{"formula": "PtSe2", "case": "sheet", "xc": "DFT-PBE", "VBM depth below vacuum [eV]": 5.6}